{"compound": "Gd2Si2O7", "space_group": "Pnma", "method": "r2SCAN", "cV(298 K) [J/g·K]": 0.394}
{"compound": "BaErAgSe3", "space_group": "Cmcm", "method": "r2SCAN+rVV10", "cV(298 K) [J/g·K]": 0.224}
{"compound": "Fe(TeO3)F", "space_group": "P21/c", "method": "r2SCAN+U", "cV(298 K) [J/g·K]": 0.469}
{"compound": "monoclinic K2Pu2O7", "space_group": "C2/c, No. 15", "method": "r2SCAN", "cV(298 K) [J/g·K]": 0.338}
{"compound": "NiAl2S4", "space_group": "P4122", "method": "r2SCAN", "cV(298 K) [J/g·K]": 0.624}
{"compound": "hexagonal Sr2Sn3O8", "space_group": "P6_3mc, No. 186", "method": "r2SCAN", "cV(298 K) [J/g·K]": 0.388}
{"compound": "monoclinic SiS2", "space_group": "P2_1/c, No. 14", "method": "r2SCAN+rVV10", "cV(298 K) [J/g·K]": 0.655}
{"compound": "tetragonal ordered Mg0.25Hg0.75Te", "space_group": "I-42m, No. 121", "method": "r2SCAN+rVV10", "cV(298 K) [J/g·K]": 0.171}
{"compound": "orthorhombic La3GaO6", "space_group": "Cmc2_1, No. 36", "method": "r2SCAN", "cV(298 K) [J/g·K]": 0.355}
{"compound": "rhombohedral RaPH", "space_group": "R3m, No. 160", "method": "r2SCAN+rVV10", "cV(298 K) [J/g·K]": 0.229}
{"compound": "orthorhombic BaLaGa3O7", "space_group": "Cmm2, No. 35", "method": "r2SCAN", "cV(298 K) [J/g·K]": 0.393}
{"compound": "K3Eu(PO4)2", "space_group": "P21/m", "method": "r2SCAN", "cV(298 K) [J/g·K]": 0.555}
{"compound": "orthorhombic Ca3BCNCl2", "space_group": "Pnma, No. 62", "method": "r2SCAN", "cV(298 K) [J/g·K]": 0.707}
{"compound": "orthorhombic Mg3CrN4", "space_group": "Pmn2_1, No. 31", "method": "r2SCAN", "cV(298 K) [J/g·K]": 0.758}
{"compound": "tetragonal SrAg2P4O12", "space_group": "P4/nbm, No. 125", "method": "r2SCAN", "cV(298 K) [J/g·K]": 0.512}
{"compound": "monoclinic Cu2CoF6", "space_group": "Cc, No. 9", "method": "r2SCAN+U", "cV(298 K) [J/g·K]": 0.637}